First-principles data

Crystal, Space group, Functional, Density of states within about 0.2 eV of the Fermi level [states/eV per atom]
CaZrCo4Si4, No. 12, PW91, 0.542